Pt$_5$B$_2$ (C2/c, #15) was studied in r2SCAN, where its resistivity–mean free path product along the worst axis equals 22.3 ×10⁻¹⁶ Ω m².

Within r2SCAN+rVV10, Rb$_3$Ce$_2$BiTe$_6$ (C2/m, #12) is found to have a magnetic moment per atom of 0.17 μB per atom.